Within PBEsol, yttrium- and germanium-doped Pca2_1 Hf0.5Zr0.5O2 with the two dopants on 6.25% and 3.12% of the cation sites respectively and 1.56% of the O sites vacant for charge compensation (at zero stress, single quasirandom Zr15Hf14Y2GeO63 supercell without domain walls, tensor axes: 1 long axis, 3 along P (P = 0 in fluorite)) (remark: not checked against measurements; functionals disagree widely) is found to have a piezoelectric constant e33 of -1.25 C/m².
Within r2SCAN, an O atom (bonded to 3 Ga at 1.83 to 1.93 Å) in amorphous Ga2O3 (melt-quench model no. 1, without defects) (remark: such values missed their lab check; a learned potential made the glass) is found to have a quadrupole coupling C_Q of ¹⁷O of 5.71 MHz and a field-gradient asymmetry η of 0.55.
Nb replacing Si in 3C-SiC (charge state +1) was studied in PBEsol (remark: from a small supercell, whose images affect the defect strongly), where its on-site force constant of Nb (in any direction) equals 29.0 eV/Å².
An H atom (neighbours Ga at 1.68 Å (which has 4 O), Ga at 1.86 Å (3 O); nearest O at 2.48 and 2.60 Å) at an O vacancy holding one H (charge 0; as H on metal; the missing O was bonded to 3 Ga; nearest metals Ga at 1.5 Å, Ga at 1.8 Å, Ga at 2.1 Å, Ga at 3.2 Å and Ga at 3.7 Å) in a-Ga-Zn-O (cation ratio Ga:Zn = 5:1) was studied in r2SCAN (remark: not checked against measurements; a learned potential made the glass; this form is never the stable one in HSE06), where its isotropic ¹H hyperfine coupling equals 207 MHz, its principal ¹H hyperfine value (smallest in size) equals 200 MHz, its principal ¹H hyperfine value (middle in size) equals 204 MHz and its principal ¹H hyperfine value (largest in size) equals 219 MHz.
Within ωB97M-V//r²SCAN+rVV10, SiF4 adsorbed on bare Ge(100), with buckled dimers (p(2×2)) (coverage 0.78 per nm², intact) (remark: the same calculation in r2SCAN+rVV10 missed its lab check) is found to have an adsorption energy (negative if bound) of -0.33 eV.
monoclinic ZrO2, space group P21/c, with Ca on 3.12% and Ta on 6.25% of cation sites (fully relaxed, single Zr29Ta2CaO64 SQS) was studied in HSE06 (remark: not checked against measurements), where its mean optical permittivity equals 4.52.
Within LAK, YPdZn (Pnma) (r2SCAN structure, axes b < a < c) is found to have a product ρλ of resistivity and mean free path (constant mean free path, along a) of 16.0 ×10⁻¹⁶ Ω m², a product ρλ of resistivity and mean free path (constant mean free path, along b) of 10.1 ×10⁻¹⁶ Ω m², a product ρλ of resistivity and mean free path (constant mean free path, along c) of 42.6 ×10⁻¹⁶ Ω m² and a product ρλ of resistivity and mean free path (constant mean free path, from the conductivity's mean over directions) of 16.2 ×10⁻¹⁶ Ω m².
the aqueous cleavage of the Ge-Ge bond of Ge(GeH3)2F-GeH3 (a cluster model of germanium) by HF (3 further explicit waters, etchant at 1 mol/L, direct path with no adduct) was studied in r²SCAN-D4/SMD//B3LYP-D4 (remark: this method missed its lab check), where its Gibbs energy of the reactant complex relative to the separated reactants (25 °C) equals 20.9 kJ/mol, its Gibbs energy of the transition state relative to the separated reactants (Ge-F forms, Ge-Ge breaks and 4 H transfers, 25 °C) equals 140.1 kJ/mol and its Gibbs energy of the product complex relative to the separated reactants (25 °C) equals 20.2 kJ/mol.
The reaction O-H* + HfCl4 → O-HfCl3* + HCl on TiN(111) with θ(O) = 1 at the next N sites and θ(H) = 1/3 on top of the O (surface cell area 0.93 nm², p = 10 Pa) was studied in transition-state theory on r²SCAN+rVV10 (remark: not checked against measurements; other bonds change too), where its Arrhenius activation energy of desorption of the gaseous product (250 °C) equals 0.18 eV, its log10 of the prefactor of desorption of the gaseous product in s⁻¹ (250 °C) equals 14.4 and its log10 of the rate constant of desorption of the gaseous product in s⁻¹ (250 °C) equals 12.6.
Within HSE06 ΔSCF on r²SCAN+rVV10 geometries, an N atom (bonded to 2 N) of intact adsorbed benzotriazole on p(2×2) asymmetric-dimer reconstruction of clean Si(100) (θ = 0.85 nm⁻²) (remark: its lab check passed, but had no case like this; less sure, as electrons probably drifted into a level that the hole pulls down) is found to have a core-level N 1s binding energy (from the vacuum level of the adsorbate-free surface, calibrated to one measured line) of 405.62 eV.
gaseous NHF⁻ (triplet, in loosely held pieces, anion of: fluorohydridonitrogen) was studied in PBE0-D3(BJ)//ωB97X-D3(BJ), where its electronic energy of the singlet relative to the triplet equals 0.42 eV.
AlMe2(OiPr) adsorbed on bare AlN(10-10) (intact molecule, surface coverage 0.59 nm^-2) was studied in r²SCAN+rVV10 (remark: at best metastable, as a reacted form is lower in r2SCAN+rVV10), where its deformation energy of the surface equals 0.38 eV, its deformation energy of the adsorbate equals 1.21 eV, its interaction energy of the deformed adsorbate and surface equals -5.68 eV and its nonlocal dispersion term of the adsorption energy equals -0.52 eV.
Within PBEsol on r²SCAN+rVV10 geometries, (0001)-oriented wurtzite Al0.75Sc0.25N between short-circuited tantalum-terminated TaN(111) electrodes (8 cation layers thick, ordered alloy with minority cations in zigzag chains, rock-salt TaN strained to match the film, abrupt interfaces, single domain) (remark: the same calculation in HSE06 missed its lab check; an electrode reconstructed) is found to have an electron barrier (interface that the polarization points away from) of 1.22 eV, an electron barrier (interface that the polarization points toward) of 1.42 eV, a hole barrier (interface that the polarization points away from) of 2.36 eV and a hole barrier (interface that the polarization points toward) of 2.16 eV.
Within B3LYP-D4/C-PCM, the fourth transition state in the aqueous cleavage of the Mo-O bond of MoO2(OH)-OMoO2OH (a cluster model of MoO3) by two HF (3 further explicit waters, etchant at 1 mol/L, its parts already together, a path on which the metal first binds the new group; at this point: Mo-O breaks) is found to have a Mo-O distance (bond to the leaving group) of 3.122 Å and a magnitude of the imaginary frequency of 85 cm-1.
HF on amorphous Al2O3 bearing 7.2 nm⁻² F (intact molecule, surface coverage 0.90 nm^-2) was studied in r²SCAN+rVV10 (remark: one small patch, and a learned potential made the glass; the surface is metastable, as it has a lower form; at best metastable, as a reacted form is lower in r2SCAN+rVV10; a bond of the surface opens), where its deformation energy of the surface equals 0.94 eV, its deformation energy of the adsorbate equals 0.25 eV, its interaction energy of the deformed adsorbate and surface equals -2.19 eV, its nonlocal dispersion term of the adsorption energy equals -0.07 eV, its zero-point energy change on adsorption equals 0.07 eV and its highest harmonic wavenumber of the adsorbate equals 2259 cm-1.
An O atom (bonded to 2 Ga and 1 Zn; 2.98 Å from the defect) at an O vacancy holding two H (charge +2; as one H on metal and a hydroxyl; the missing O was bonded to 3 Ga; nearest metals Ga at 1.6 Å, Ga at 2.0 Å, Ga at 2.7 Å, Ga at 3.4 Å and Ga at 3.4 Å) in a-Ga-Zn-O (cation ratio Ga:Zn = 2:1) was studied in LAK on r²SCAN geometries (remark: such values missed their lab check; a learned potential made the glass; includes a lasting rearrangement of the glass), where its quadrupole coupling C_Q of ¹⁷O equals 5.87 MHz.
Within HSE06 on r²SCAN geometries, a Ga atom (bonded to 4 O at 1.80 to 1.93 Å) (the higher in coupling of 2 such) in amorphous In-Ga-Zn-O (In:Ga:Zn = 2:1:1) (melt-quench model no. 6, without defects) (remark: such values missed their lab check; a learned potential made the glass) is found to have a quadrupole coupling C_Q of ⁷¹Ga of 25.9 MHz.
wurtzite-type Al0.75Sc0.25N containing Hf at 6.25% of cation sites and charge-balancing cation vacancies at 2.08% of cation sites ((0001) growth plane, -3% biaxial strain, disorder represented by a single quasi-random Al32Sc12Hf3N48 supercell) was studied in r2SCAN (remark: not checked against measurements), where its longitudinal sound speed along c at open circuit equals 8.59 km/s.
Within ωB97M-V//ωB97X-D3(BJ), the gas-phase dissociative ionization e⁻ + GaFBr2 → GaFBr⁺ + Br + 2 e⁻ (remark: not checked against measurements) is found to have a thermochemical threshold energy at 0 K of 11.85 eV.
The reaction Ru(chd)(CO)3 → C9H7O3Ru* + H* (by C-H scission; Ru(chd)(CO)3 = tricarbonyl(1,3-cyclohexadiene)ruthenium) on clean Pt(111) (1.07 nm² supercell) was studied in r²SCAN+rVV10 (remark: not checked against measurements; its electronic state is in doubt; other bonds change too), where its reaction energy (from the separated reactants to the adsorbed products, with the surface annealed) equals -3.61 eV.
the reaction NH3* → NH2* + H* on Ru(0001) precovered with 1.3 dmbd per nm² (1.59 nm² cell, dmbd: 2,3-dimethylbutadiene) was studied in optB88-vdW//rev-vdW-DF2 (remark: the same calculation in rev-vdW-DF2 missed its lab check on clean surfaces' barriers), where its activation barrier from the adsorbed reactant equals 1.14 eV and its reverse activation barrier from the separately adsorbed products equals 1.38 eV.
Within LAK on r²SCAN geometries, a Zn atom (bonded to 4 O; 2.77 Å from the defect) at interstitial H (charge -1; as H on metal; nearest metals In at 2.0 Å, In at 2.1 Å, In at 2.3 Å, Zn at 2.8 Å and Ga at 3.4 Å) in amorphous In-Ga-Zn-O (In:Ga:Zn = 5:1:3) (remark: such values missed their lab check; a learned potential made the glass; usually not the lowest form at this charge) is found to have a quadrupole coupling C_Q of ⁶⁷Zn of 22.4 MHz.
Within LAK on r²SCAN geometries, an O atom (bonded to 3 In; 3.87 Å from the defect) at an O vacancy holding two H (charge 0; as two H on metals; the missing O was bonded to 4 In; nearest metals In at 2.1 Å, In at 2.2 Å, In at 2.7 Å, In at 3.0 Å and In at 3.5 Å) in amorphous In-Zn oxide (In:Zn = 2:1) (remark: such values missed their lab check; a learned potential made the glass; the structure isn't a minimum in HSE06) is found to have a quadrupole coupling C_Q of ¹⁷O of 2.34 MHz.
polar orthorhombic (Pca21) Hf0.5Zr0.5O2 with Be on 3.12% of the cation sites and compensating vacancies on 1.56% of the O sites (stress-free, one quasi-random Zr16Hf15BeO63 cell) was studied in r²SCAN+rVV10, where its mean Bader charge of Be equals 1.76 e, its mean Bader charge of Hf equals 2.73 e, its mean Bader charge of Zr equals 2.69 e and its mean Bader charge of O equals -1.36 e.
MeOH adsorbed on bare RuO2(110) (coverage 0.85 per nm², intact) was studied in RPBE (remark: the slab's magnetism is unchecked), where its shortest bond from adsorbate O to surface Ru equals 2.23 Å.
Within LAK, HgPd (P2_13) (DFT-r2SCAN optimised crystal structure) is found to have a ballistic conductance per area (across the (001) plane) of 0.558 ×10¹⁵ S/m², a ballistic conductance per area (across the (110) plane) of 0.557 ×10¹⁵ S/m² and a ballistic conductance per area (across the (111) plane) of 0.567 ×10¹⁵ S/m².
Within ωB97M-V//r²SCAN+rVV10, SiH2 on amorphous SiO2 with 4.1 OH/nm² (coverage 0.69 per nm², reacted: its Si on 1 O and 1 Si, inserted into a surface bond, and in the surface 1 Si-O bond opened) (remark: the same calculation in r2SCAN+rVV10 missed its lab check; one small patch, and a learned potential made the glass; the surface is metastable, as it has a lower form; other products may be lower) is found to have a reactive adsorption energy from the gas (negative if exothermic) of -2.88 eV.
Within BEEF-vdW on rescaled rev-vdW-DF2 geometries, Mg substituting for one Ni atom at a depth of 4.2 Å in Al/Ni-terminated NiAl(110) (remark: the same calculation in rev-vdW-DF2 missed its lab check on pure metals) is found to have a substitution energy (Mg taken from solid Mg, Ni returned to ferromagnetic solid Ni) of 2.08 eV.
N on O's site in amorphous InGaZnO4 of low density (5.24 g/cm³) (at an O site originally bonded to Ga at 1.83 Å, Zn at 1.98 Å, In at 2.05 Å) was studied in DD-PBE0 (remark: a learned potential made the glass; not checked against measurements, and a related check on crystals missed; a single hole may be bound too weakly; one site in one model), where its effective correlation energy U equals 1.13 eV.
the gas-phase dissociative electron attachment e⁻ + RuF4 → RuF3⁻ + F was studied in B2GP-PLYP-D3(BJ)//ωB97X-D3(BJ) (remark: not checked against measurements), where its thermochemical threshold energy at 0 K equals 0.43 eV.
the reaction SiF3I* → SiF3* + I* on Si-terminated hexagonal MoSi2(10-11) was studied in RPBE//rev-vdW-DF2 (remark: not checked against measurements; the surface itself rearranges), where its reaction energy (each species adsorbed separately) equals -0.64 eV.
the elementary step SiCl2F* → SiClF* + Cl* over the silicon-terminated (021) facet of C49-phase TiSi2 (axis convention a < c < b) was studied in optB88-vdW//rev-vdW-DF2 (remark: the same calculation in rev-vdW-DF2 missed its lab check; the barrier may be too low, as DFT didn't follow the whole path), where its activation barrier from the adsorbed reactant equals 0.52 eV.